First-principles data

| Crystal | Symmetry | Case | Method | Remark | Result |
|---|---|---|---|---|---|
| Cr2TeO6 | P42/mnm | (001) surface, 18.3 Å film | HSE03 | - | maximum local spin moment 2.608 μB |
| CoAg | P-3m1, no. 164 | - | PBEsol+DMFT | - | largest long-lived d-shell local moment in the paramagnetic state 1.564 μB; largest instantaneous d-shell magnetic moment 1.847 μB |
| Fe3PtNi2 | Cmmm | (100) surface, 3.6 Å film | LDA | - | net magnetization 1.78 Bohr magnetons per atom |
| Sc6ZrS8 | Fm-3m, no. 225 | - | HSE | - | electronic DOS in a window of about ±0.4 eV centered on the Fermi energy 0.403 states/eV per atom |
| Cs3K2AuAs2 | - | (11-20)-oriented film, about 9 Å thick, orientation given in the ordered crystal's axes, with silver in place of the outermost gold | HISS+SOC | - | ionization potential (IP) 2.60 eV |
| SrLaSi4 | I-4m2, no. 119 | substitutional Ta impurity at the Sr site (TaSr), sublattice concentration 1/9 | HSE | doubtful: it includes the strain energy of another functional's geometry | substitution energy E_sub 3.34 eV |
| Al3PAs2 | C2 | - | MACE-MPA-0 (machine-learned potential) | - | Voigt–Reuss–Hill shear modulus 38.95 GPa; VRH-averaged elastic modulus E 102.0 GPa; Poisson's ratio from the Hill-averaged bulk and shear moduli 0.309; hardness (Vickers, empirical estimate) 5.882 GPa; polycrystalline longitudinal elastic wave velocity v_l 6.610 km/s; isotropic aggregate V_S 3.472 km/s |
| Rb2MnHgCl6 | Fm-3m, no. 225 | (100) slab, thickness t = 7.2 Å | HISS | not the ground state; doubtful: it includes the strain energy of another functional's geometry | surface formation energy 0.67 J/m² |
| ZnGeN2 | I-42d | - | WC | - | electron effective mass m* 0.17 m_0 |
| BaMg3 | Fm-3m, no. 225 | (110) slab, thickness t = 22.0 Å | LDA | - | electronic DOS in a window of about ±0.2 eV centered on the Fermi energy 0.784 states/eV per atom |
| Ta2Ge | Pnma, no. 62 | - | r²SCAN | - | electronic DOS in a window of about ±0.4 eV centered on the Fermi energy 0.358 states/eV per atom |
| MgVRu2 | P4/mmm, no. 123 | (110) slab, thickness t = 4.2 Å | r²SCAN | - | mean nearest-neighbor separation 2.445 Å; film thickness measured between the outermost atomic centers 2.579 Å; closest atom–atom distance 2.340 Å |
| SrCa2Mg9 | R-3m, no. 166 | neutral Mg vacancy (VMg) (site 3 of 3), 48-atom simulation cell, with respect to the elemental phases | GGA-PBEsol | - | formation energy 0.91 eV |
| Fe7Co | I4/mmm, no. 139 | (100) slab, thickness t = 4.0 Å | r²SCAN | - | electronic DOS in a window of about ±0.2 eV centered on the Fermi energy 0.934 states/eV per atom; spin polarization around the Fermi energy -64.77 %; maximum local spin moment 2.982 μB |
| La4AgGa | P4/mcc, no. 124 | neutral La vacancy (VLa), 24-atom supercell | GGA-PBEsol | - | electronic DOS in a window of about ±0.4 eV centered on the Fermi energy 1.232 states/eV per atom |
| LaZrSi | P4/nmm, no. 129 | (100) slab, thickness t = 4.3 Å | AM05 | - | work function φ 1.65 eV |
| Ba2Si3O8 | P2_1/c, no. 14 | (100) slab, thickness t = 12.4 Å | HSE | - | surface formation energy 0.62 J/m² |
| Li2Ag2TiS4 | I-42m, no. 121 | substitutional Sb impurity at the Ti site (SbTi), sublattice concentration 1/4 | PET-OMat-S (machine-learned potential) | - | substitution energy E_sub 5.44 eV |
| Ca2MgO3 | Immm, no. 71 | substitutional P impurity at the O site (PO) (site 2 of 2), sublattice concentration 1/15 | MS1 | - | calculated maximum gap around the Fermi energy 2.484 eV; calculated electronic gap between occupied and empty levels 0.961 eV |
| TaNbO5 | C2 | - | LDA | - | calculated maximum gap around the Fermi energy 2.745 eV; calculated electronic gap between occupied and empty levels 2.745 eV |
| CoNi3Cu2Al6 | Amm2, no. 38 | substitutional Ga impurity at the Al site (GaAl) (next to 6 Al, 2 Cu and 6 Ni), sublattice concentration 1/12 | GGA-PBEsol | - | electronic DOS in a window of about ±0.4 eV centered on the Fermi energy 0.393 states/eV per atom |
| IrRhZnAl | F-43m, no. 216 | substitutional Pt impurity at the Rh site (PtRh), sublattice concentration 1/8 | HSE | doubtful | substitution energy E_sub -0.16 eV |
| RhGaSb | F-43m | - | PET-OMat-S (machine-learned potential) | - | polycrystalline longitudinal elastic wave velocity v_l 4.127 km/s; isotropic aggregate V_S 1.836 km/s; Debye temperature (elastic) 228.3 K |
| Mg2YPd | Cmcm, no. 63 | (001) slab, thickness t = 16.5 Å | HSE | - | work function φ 3.27 eV |